DFT results

Calculations on LiAsF6·3H2O (P63mc) with r2SCAN+rVV10 yield a constant-volume specific heat (Cv, 298 K) of 1.09 J/(g K).

With r2SCAN+rVV10, we obtain for VSbSe3 (Pnma) an average frequency weighted by the V partial VDOS of 219 1/cm, an average frequency weighted by the Sb partial VDOS of 108 1/cm and an average frequency weighted by the Se partial VDOS of 147 1/cm.

With r2SCAN+U, we obtain for Co3(C2O4)(SeO3)2 (C2/m) a C–O nearest-neighbor distance of 1.25 Å, a Se–O nearest-neighbor distance of 1.70 Å and a Co–O nearest-neighbor distance of 2.05 Å.

Calculations on free carriers (electrons) in BaSrMgP2 (Cmc2_1) with r2SCAN + SOC yield a thermopower at 900 K for a doping level of 1e+18 cm⁻³ of -558 μV/K, a thermopower at 900 K for a doping level of 1e+19 cm⁻³ of -362 μV/K, a thermopower at 900 K for a doping level of 1e+20 cm⁻³ of -183 μV/K and a thermopower at 900 K for a doping level of 1e+21 cm⁻³ of -90 μV/K.

With HSE06 + SOC, we obtain for free carriers (electrons) in CuAsS2 (Pnma) a thermopower at 600 K for a doping level of 1e+18 cm⁻³ of -655 μV/K, a thermopower at 600 K for a doping level of 1e+19 cm⁻³ of -456 μV/K, a thermopower at 600 K for a doping level of 1e+20 cm⁻³ of -258 μV/K and a thermopower at 600 K for a doping level of 1e+21 cm⁻³ of -60 μV/K.

Calculations on La3TaO7 (P-1) with r2SCAN yield an O rms displacement from equilibrium along a, ⟨u_a²⟩^(1/2), at 298 K of 0.083 Å, an rms displacement u_rms of O along [010] at T = 298 K of 0.092 Å and an rms displacement of O along c at 298 K of 0.086 Å.

With HSE06, we obtain for Cs3Mo2Br9 (P6_3/mmc) a high-frequency dielectric constant of 3.44, a refractive index n of 1.85, an optical anisotropy Δn of 0.074, a sub-bandgap reflectance of 0.090 and an electronic polarisability of 50.2 Å³ per formula unit.

With r2SCAN, we obtain for Sc3InN2 (P6_3/mmc) a resistivity at 300 K with current parallel to a of 12 μΩ-cm and a c-axis resistivity at 300 K of 190 μΩ-cm.

With r2SCAN, we obtain for YRhF6 (R-3) (evaluated at temperature T = 600 K) a κL along a of 1.3 W m⁻¹ K⁻¹, a lattice thermal conductivity κl in the b direction of 1.3 W m⁻¹ K⁻¹ and a c-axis lattice thermal conductivity of 2.0 W m⁻¹ K⁻¹.

With HSE06 + SOC, we obtain for mobile holes (h⁺) in Sn5O2(PO4)2 (P-1) a thermopower at 300 K for a doping level of 1e+18 cm⁻³ of 602 μV/K, a thermopower at 300 K for a doping level of 1e+19 cm⁻³ of 405 μV/K, a thermopower at 300 K for a doping level of 1e+20 cm⁻³ of 217 μV/K and a thermopower at 300 K for a doping level of 1e+21 cm⁻³ of 66 μV/K.

With r2SCAN+rVV10, we obtain for CsSnSe2S (P-1) an rms vibrational amplitude of cesium along a single axis at T = 0 K of 0.052 Å, an rms vibrational amplitude of tin along a single axis at T = 0 K of 0.041 Å, an rms vibrational amplitude of selenium along a single axis at T = 0 K of 0.050 Å and an rms vibrational amplitude of sulfur along a single axis at T = 0 K of 0.060 Å.

Calculations on holes in MgMo2O7 (P21) with r2SCAN + SOC (remark: The holes are so heavy that they may hop rather than move in bands, which the calculation assumes) yield a maximum S²σ/τ at 300 K of 3.0 ×10¹⁰ W/(m K² s), a maximum S²σ/τ at 600 K of 2.4 ×10¹⁰ W/(m K² s) and a maximum S²σ/τ at 900 K of 2.3 ×10¹⁰ W/(m K² s).

Calculations on Mg3Nb2O8 (C2/m) with r2SCAN yield an ω_max of 886 1/cm, a maximum ωLO(Γ) of 881 1/cm, a mean phonon frequency of 395 1/cm, a first-moment Debye temperature of 758 K, a widest gap in the phonon density of states of 93 1/cm and a vibrational zero-point energy of 73.4 meV/atom.

With r2SCAN+rVV10 and r2SCAN, we obtain for TeSe2 (C2) (remark: signs depend on the cell's orientation) a piezoelectric coefficient d14 of 37.9 pC/N, a piezoelectric coefficient d16 of 90.0 pC/N, a piezoelectric coefficient d21 of 70.5 pC/N, a piezoelectric coefficient d22 of -100 pC/N, a piezoelectric coefficient d23 of 1.6 pC/N and a piezoelectric coefficient d25 of -38.8 pC/N.

Calculations on AgMg2InS4 (Cm) with r2SCAN (remark: without LO-TO splitting) yield a highest phonon wavenumber at q = 0 (without LO–TO splitting) of 379 1/cm.

Calculations on mobile holes (h⁺) in Ca3Si3O8(OH)2 (P-1) with r2SCAN + SOC (remark: The holes are so heavy that they may hop rather than move in bands, which the calculation assumes) yield a thermopower at 600 K for a doping level of 1e+18 cm⁻³ of 730 μV/K, a thermopower at 600 K for a doping level of 1e+19 cm⁻³ of 532 μV/K, a thermopower at 600 K for a doping level of 1e+20 cm⁻³ of 333 μV/K and a thermopower at 600 K for a doping level of 1e+21 cm⁻³ of 133 μV/K.